Computed values

compound & symmetry & method & remark & formation energy per atom [eV/atom] \\
\hline
hexagonal MoSSe & P63mc & optB88-vdW & - & -0.89 \\
trigonal MoTaS2Se2 & P3m1 & PET-OMAD-S (machine-learned potential) & doubtful: it includes the strain energy of another functional's geometry & -0.90 \\
Ge5HfN8 & Pm & PET-MAD-S 1.6 (machine-learned potential) & - & -0.39 \\
orthorhombic SbB3N4 & Pmm2 & DFT-LDA & doubtful: it includes the strain energy of another functional's geometry & -0.31 \\
MnW2Si & Fm-3m & LAK & not the ground state; doubtful: it includes the strain energy of another functional's geometry & 0.24 \\
rhombohedral AgAuCl2 & R-3m & PET-MAD-S 1.6 (machine-learned potential) & - & -0.25 \\
tetragonal BaAl2HfO6 & P4/mmm & GGA-PBEsol & - & -2.96 \\
orthorhombic ordered Rb0.5K0.5VF4 & Pmmn & PBE+U & - & -3.23 \\
monoclinic Ti2Mo3Ni & Cm & GGA-PBE & - & 0.09 \\
trigonal PbCdTe2 & P3m1 & DFT-LDA & - & -0.19 \\
tetragonal AgSe3 & P4/mmm & PET-OMat-S (machine-learned potential) & doubtful: it includes the strain energy of another functional's geometry & 0.15 \\
Sr3HfRuO7 & I4mm & AM05 & doubtful: it includes the strain energy of another functional's geometry & -2.55 \\
HfNb3S8 & I-42m & AM05 & doubtful: it includes the strain energy of another functional's geometry & -0.84 \\
ZrSi2O6 & C222 & GGA-PBEsol & - & -2.96 \\
monoclinic Fe2PdNiB4 & Pm & MACE-MPA-0 (machine-learned potential) & - & -0.16 \\
GaAlBN3 & Cm & MACE-MPA-0+D3(BJ) (machine-learned potential) & - & -0.65 \\